1. dissociation of adsorbed CF₃C(O)CO into adsorbed CC(CF₃)O and O on Ir(100): rev-vdW-DF2 O-C bond length in the transition state (breaking bond) 1.99 Å, magnitude of the TS imaginary frequency with the slab atoms held fixed 355 cm^-1, total net Bader charge of the adsorbed species in the TS geometry -1.29 e, zero-point vibrational energy correction to the forward reaction barrier -0.06 eV
2. the reaction HCOOH* → CHOH* + O* on Rh(111) precovered with 1.3 hfac per nm², 1.57 nm² cell, hfac: hexafluoroacetylacetonate: rev-vdW-DF2 (remark: the barrier may be too high, as the path starts above the reactants' lowest state) O-C bond length in the transition state (breaking bond) 1.99 Å, magnitude of the TS imaginary frequency with the slab atoms held fixed 400 cm^-1, total net Bader charge of the adsorbed species in the TS geometry -0.44 e, zero-point vibrational energy correction to the forward reaction barrier -0.05 eV
3. HCOOH* → CHOH* + O* on acac-precovered Ru(0001) (2.5 acac/nm²), 1.59 nm² cell, acac: acetylacetonate: rev-vdW-DF2 O-C bond length in the transition state (breaking bond) 1.79 Å, magnitude of the TS imaginary frequency with the slab atoms held fixed 253 cm^-1, total net Bader charge of the adsorbed species in the TS geometry -0.55 e, zero-point vibrational energy correction to the forward reaction barrier -0.04 eV